DFT results

We ran PBE on a (001) slab of MgSiO₃ (magnesium metasilicate) (C2/m, No. 12) (22.2 Å film) and found that its surface energy is 1.44 J/m2.
When Al substituting for Cr in Mo3CrN4 (P-3m1) (1 in 4) is calculated with r2SCAN, the density of states within about 0.4 eV of the Fermi level is 0.424 states/eV per atom.
We ran PBE on CuPt-ordered Al₀.₅Ga₀.₅As(112̄0) (R3m, No. 160) (6.1 Å film) and found that its mean distance to the nearest neighbour is 2.475 Å, its distance between the film's outermost nuclei is 4.554 Å and its shortest distance between two atoms is 2.457 Å.
We ran r2SCAN on a neutral O vacancy (site 2 of 2) in Sr2CrO4Cl (Pbcm) (32-atom cell) and found that its mean outward shift of the defect site's first shell of neighbours is 0.117 Å and its largest shift of a host atom is 0.183 Å.
We ran PBE on TiNbO₄(100) (Cmmm, No. 65) (10.0 Å film) and found that its work function is 4.74 eV.
When cubic GeTe (Fm-3m) is calculated with PBE, the highest zone-centre vibration of the computed cell is 78.85 cm⁻¹.
We ran PBE on a Bi-for-Sn substitution (Bi_Sn) in PbSnSeTe (R3m, No. 160) (1 in 7) and found that its lattice constant a is 4.468 Å, its lattice constant c is 22.20 Å and its mean distance from the doped site to its 6 nearest neighbours is 3.103 Å.
When In₃NPAs(112̄0) (P3m1, No. 156) (4.0 Å film) is calculated with PBEsol, the surface energy is 0.39 J/m2.
We ran WC on Ga2Al2AsP3 (Pm) and found that its volume is 21.3 Å³/atom.
When Te substituting for P in Pd8PI (P-4) (1 in 4) is calculated with PET-OMat-S (machine-learned potential), the substitution energy is 1.50 eV.
We ran PBE+D3 on a freestanding sheet of Bi₃SbS₃Te₃ (Pm, No. 6) (2 layers) (remark: doubtful) and found that its electron affinity is 4.91 eV.
We ran PBE on ScCoSi(010) (Pnma, No. 62) (8.0 Å film) and found that its mean distance to the nearest neighbour is 2.374 Å, its distance between the film's outermost nuclei is 6.138 Å and its shortest distance between two atoms is 2.234 Å.
When the (0001) surface of alpha-quartz SiO2 (P3221) (7.3 Å film) is calculated with r2SCAN, the surface energy is 2.59 J/m2. Experimentally, SiO2 (quartz, P3121) has a mean surface energy of 0.78 J/m² (powder).
We ran PBE on a (111) thin film of Co (cobalt) (about 14 Å thick) and found that its work function is 4.99 eV.
We ran r2SCAN on the (110) surface of fcc Ir (Fm-3m) (16.3 Å film) and found that its surface energy is 3.07 J/m2.
When Ga4Se3S (P3m1) is calculated with HSEsol, the computed widest gap near the Fermi level is 1.729 eV and the computed gap between filled and empty levels is 1.729 eV.